Computed values

orthorhombic VOBr [Pmmn, #59] by r2SCAN+rVV10 → electron DOS mass 7.20 mₑ, electron effective mass in the lightest direction 1.73 mₑ, effective electron mass m<sub>n</sub>* in the direction of largest mass 41.76 mₑ, splitting between the lowest and next conduction bands at the conduction band minimum 0.15 eV, hole density-of-states effective mass 11.03 mₑ, m<sub>h</sub>* along the lightest direction 4.75 mₑ
TcAlSi [P4/nmm] by r2SCAN+rVV10 → electron DOS mass 1.66 mₑ, electron effective mass in the lightest direction 0.44 mₑ, effective electron mass m<sub>n</sub>* in the direction of largest mass 0.79 mₑ, splitting between the lowest and next conduction bands at the conduction band minimum 1.85 eV, hole density-of-states effective mass 1.39 mₑ, m<sub>h</sub>* along the lightest direction 0.38 mₑ
2H-CdI<sub>2</sub> [P-3m1, #164] by r2SCAN → electron DOS mass 1.87 mₑ, electron effective mass in the lightest direction 0.44 mₑ, effective electron mass m<sub>n</sub>* in the direction of largest mass 0.93 mₑ, splitting between the lowest and next conduction bands at the conduction band minimum 2.83 eV, hole density-of-states effective mass 5.30 mₑ, m<sub>h</sub>* along the lightest direction 0.76 mₑ
SrBe2N2 [I4/mcm] by r2SCAN+rVV10 → electron DOS mass 0.49 mₑ, electron effective mass in the lightest direction 0.24 mₑ, effective electron mass m<sub>n</sub>* in the direction of largest mass 0.70 mₑ, splitting between the lowest and next conduction bands at the conduction band minimum 1.34 eV, hole density-of-states effective mass 6.61 mₑ, m<sub>h</sub>* along the lightest direction 1.67 mₑ
trigonal Al<sub>2</sub>GeS<sub>4</sub> [P-3m1, #164] by r2SCAN+rVV10 → electron DOS mass 1.21 mₑ, electron effective mass in the lightest direction 0.41 mₑ, effective electron mass m<sub>n</sub>* in the direction of largest mass 0.69 mₑ, splitting between the lowest and next conduction bands at the conduction band minimum 0.15 eV, hole density-of-states effective mass 6.92 mₑ, m<sub>h</sub>* along the lightest direction 0.95 mₑ
rhombohedral lithium platinum oxide Li<sub>8</sub>PtO<sub>6</sub> [R-3, #148] by r2SCAN → electron DOS mass 7.42 mₑ, electron effective mass in the lightest direction 3.12 mₑ, effective electron mass m<sub>n</sub>* in the direction of largest mass 3.78 mₑ, splitting between the lowest and next conduction bands at the conduction band minimum 0.39 eV, hole density-of-states effective mass 6.49 mₑ, m<sub>h</sub>* along the lightest direction 2.44 mₑ
tetragonal RbCd<sub>2</sub>SbBr<sub>2</sub> [P-4m2, #115] by r2SCAN+rVV10 → electron DOS mass 0.21 mₑ, electron effective mass in the lightest direction 0.21 mₑ, effective electron mass m<sub>n</sub>* in the direction of largest mass 0.27 mₑ, splitting between the lowest and next conduction bands at the conduction band minimum 2.16 eV, hole density-of-states effective mass 2.98 mₑ, m<sub>h</sub>* along the lightest direction 0.29 mₑ
CsCd4As2I3 [P-4m2] by r2SCAN+rVV10 → electron DOS mass 0.16 mₑ, electron effective mass in the lightest direction 0.14 mₑ, effective electron mass m<sub>n</sub>* in the direction of largest mass 0.22 mₑ, splitting between the lowest and next conduction bands at the conduction band minimum 1.07 eV, hole density-of-states effective mass 3.91 mₑ, m<sub>h</sub>* along the lightest direction 0.42 mₑ
demicheleite-(I) (BiSI) by r2SCAN → electron DOS mass 1.15 mₑ, smallest principal electron effective mass from r2SCAN 0.25 mₑ, effective electron mass m<sub>n</sub>* in the direction of largest mass 1.22 mₑ, splitting between the lowest and next conduction bands at the conduction band minimum 0.12 eV, hole density-of-states effective mass 3.47 mₑ, m<sub>h</sub>* along the lightest direction 0.76 mₑ
alpha-SbBr<sub>3</sub> by r2SCAN+D3 → electron DOS mass 1.347 mₑ, electron effective mass in the lightest direction 0.527 mₑ, effective electron mass m<sub>n</sub>* in the direction of largest mass 2.025 mₑ, splitting between the lowest and next conduction bands at the conduction band minimum 0.00 eV, hole density-of-states effective mass 7.197 mₑ, m<sub>h</sub>* along the lightest direction 1.908 mₑ
tetragonal bismuth mercury iodide BiHgI<sub>5</sub> [P4/n, #85] by r2SCAN+rVV10 → electron DOS mass 0.65 mₑ, electron effective mass in the lightest direction 0.10 mₑ, effective electron mass m<sub>n</sub>* in the direction of largest mass 1.73 mₑ, splitting between the lowest and next conduction bands at the conduction band minimum 0.39 eV, hole density-of-states effective mass 3.34 mₑ, m<sub>h</sub>* along the lightest direction 1.23 mₑ
tetragonal ordered Hg<sub>0.5</sub>Cd<sub>0.5</sub>I<sub>2</sub> [P-4m2, #115] by r2SCAN → electron DOS mass 0.28 mₑ, electron effective mass in the lightest direction 0.28 mₑ, effective electron mass m<sub>n</sub>* in the direction of largest mass 0.35 mₑ, splitting between the lowest and next conduction bands at the conduction band minimum 1.49 eV, hole density-of-states effective mass 2.49 mₑ, m<sub>h</sub>* along the lightest direction 1.15 mₑ
trigonal thallium gold sulfide TlAu<sub>3</sub>S<sub>2</sub> [P-3m1, #164] by r2SCAN+rVV10 → electron DOS mass 0.74 mₑ, electron effective mass in the lightest direction 0.23 mₑ, effective electron mass m<sub>n</sub>* in the direction of largest mass 0.76 mₑ, splitting between the lowest and next conduction bands at the conduction band minimum 2.08 eV, hole density-of-states effective mass 1.62 mₑ, m<sub>h</sub>* along the lightest direction 0.54 mₑ
tetragonal Li<sub>2</sub>SnGeS<sub>4</sub> [I-42m, #121] by r2SCAN+rVV10 → electron DOS mass 1.82 mₑ, electron effective mass in the lightest direction 0.30 mₑ, effective electron mass m<sub>n</sub>* in the direction of largest mass 0.78 mₑ, splitting between the lowest and next conduction bands at the conduction band minimum 0.68 eV, hole density-of-states effective mass 2.01 mₑ, m<sub>h</sub>* along the lightest direction 0.59 mₑ
TeO2 [P21/c] by r2SCAN → electron DOS mass 0.87 mₑ, electron effective mass in the lightest direction 0.38 mₑ, effective electron mass m<sub>n</sub>* in the direction of largest mass 1.72 mₑ, splitting between the lowest and next conduction bands at the conduction band minimum 0.51 eV, hole density-of-states effective mass 1.80 mₑ, m<sub>h</sub>* along the lightest direction 0.87 mₑ
triclinic lithium molybdenum selenide LiMoSe<sub>2</sub> [P-1, #2] by r2SCAN → electron DOS mass 0.85 mₑ, electron effective mass in the lightest direction 0.52 mₑ, effective electron mass m<sub>n</sub>* in the direction of largest mass 1.73 mₑ, splitting between the lowest and next conduction bands at the conduction band minimum 0.69 eV, hole density-of-states effective mass 4.80 mₑ, m<sub>h</sub>* along the lightest direction 1.78 mₑ
tetragonal cesium silver gold bromide Cs<sub>2</sub>AgAuBr<sub>6</sub> [I4/mmm, #139] by r2SCAN+rVV10 → electron DOS mass 2.13 mₑ, electron effective mass in the lightest direction 0.25 mₑ, splitting between the lowest and next conduction bands at the conduction band minimum 3.30 eV, hole density-of-states effective mass 0.96 mₑ, m<sub>h</sub>* along the lightest direction 0.29 mₑ, hole effective mass in the heaviest direction 0.48 mₑ
orthorhombic Ta<sub>2</sub>NbN<sub>3</sub>S<sub>3</sub> [Pmmn, #59] by r2SCAN → electron DOS mass 1.58 mₑ, electron effective mass in the lightest direction 0.22 mₑ, effective electron mass m<sub>n</sub>* in the direction of largest mass 10.15 mₑ, splitting between the lowest and next conduction bands at the conduction band minimum 0.11 eV, hole density-of-states effective mass 0.48 mₑ, m<sub>h</sub>* along the lightest direction 0.14 mₑ
As2Te3 [P21/c] by r2SCAN → electron DOS mass 2.35 mₑ, electron effective mass in the lightest direction 0.49 mₑ, effective electron mass m<sub>n</sub>* in the direction of largest mass 1.06 mₑ, splitting between the lowest and next conduction bands at the conduction band minimum 0.46 eV, hole density-of-states effective mass 1.85 mₑ, m<sub>h</sub>* along the lightest direction 0.28 mₑ [observed: electron mass = 0.36 m_e (density-of-states), hole mass = 0.5 m_e (monoclinic, density-of-states)]
monoclinic LaCd<sub>2</sub>SbO<sub>6</sub> [P2<sub>1</sub>, #4] by r2SCAN → electron DOS mass 0.31 mₑ, electron effective mass in the lightest direction 0.30 mₑ, effective electron mass m<sub>n</sub>* in the direction of largest mass 0.34 mₑ, splitting between the lowest and next conduction bands at the conduction band minimum 2.87 eV, hole density-of-states effective mass 12.04 mₑ, m<sub>h</sub>* along the lightest direction 2.57 mₑ
SiI [P63/mmc] by r2SCAN → electron DOS mass 0.54 mₑ, electron effective mass in the lightest direction 0.25 mₑ, effective electron mass m<sub>n</sub>* in the direction of largest mass 0.92 mₑ, splitting between the lowest and next conduction bands at the conduction band minimum 0.11 eV, hole density-of-states effective mass 1.45 mₑ, m<sub>h</sub>* along the lightest direction 0.82 mₑ
orthorhombic LuSeBr [Pmmn, #59] by r2SCAN+D4 → electron DOS mass 0.96 mₑ, smallest splitting between the lowest and next conduction bands near the conduction band minimum 0.00 eV, electron effective mass in the lightest direction 0.42 mₑ, effective electron mass m<sub>n</sub>* in the direction of largest mass 1.24 mₑ, splitting between the lowest and next conduction bands at the conduction band minimum 0.86 eV, hole density-of-states effective mass 1.50 mₑ
orthorhombic Ag<sub>3</sub>PSe<sub>4</sub> [Pmn2<sub>1</sub>, #31] by r2SCAN → electron DOS mass 0.19 mₑ, electron effective mass in the lightest direction 0.17 mₑ, effective electron mass m<sub>n</sub>* in the direction of largest mass 0.23 mₑ, splitting between the lowest and next conduction bands at the conduction band minimum 0.87 eV, hole density-of-states effective mass 2.63 mₑ, m<sub>h</sub>* along the lightest direction 0.58 mₑ
trigonal ordered MoTe<sub>0.5</sub>S<sub>1.5</sub> [P3m1, #156] by r2SCAN+D4 → electron DOS mass 1.91 mₑ, smallest splitting between the lowest and next conduction bands near the conduction band minimum 0.87 eV, electron effective mass in the lightest direction 0.41 mₑ, splitting between the lowest and next conduction bands at the conduction band minimum 0.96 eV, hole density-of-states effective mass 1.43 mₑ, minimum splitting between the top two valence bands near the VBM 0.67 eV